Sn3SeTe2 [I4/mmm, no. 139], +1% uniaxial deformation along [001] | r²SCAN | average Poisson strain: -0.060 %
Ti-Pt-Cu-Al compound Ti2PtCuAl2 [P-6m2, no. 187], -0.8% uniaxial deformation along [1-100] | r²SCAN | average Poisson strain: 0.277 %